Calculated properties

r2SCAN+rVV10 gives a shorted capacitor of polar (Pca21) Hf0.5Zr0.5O2 (001) between C-ended TiC(111) electrodes (8 cation planes thick, ordered alloy, rock-salt TiC strained to fit the film, single domain, polarization counted from cubic fluorite) (remark: not checked against measurements) a mean cation–anion relative polar displacement along the plane normal in the bulk of 0.29 Å.
r2SCAN+rVV10 gives a short-circuited NiSi2(001)/ZrO2(001)/NiSi2(001) capacitor with a ferroelectric Pca2_1 film and Ni-terminated electrodes (8-cation-plane slab, NiSi2 in the fluorite structure epitaxially strained to the slab, atomically abrupt contacts, no domain walls, zero of polarization at cubic fluorite) (remark: not checked against measurements) a mean cation–anion relative polar displacement along the plane normal in the bulk of 0.29 Å.